Within r2SCAN with independent particles and HSE06's gap, at 589 nm, K2ZnO2 [Ibam] (gap: HSE06, wavelength: 589, thickness: 500) is found to have a sub-direct-gap refractive index n(589 nm) of 1.77 and a double refraction at 589 nm (if that is longer than the direct-gap wavelength) of 0.071.